Within N12, the Mo₄C₃(112̄0) surface (R3m) (7.5 Å thick) is found to have a DOS near E_F (about ±0.2 eV) of 0.595 states/eV per atom.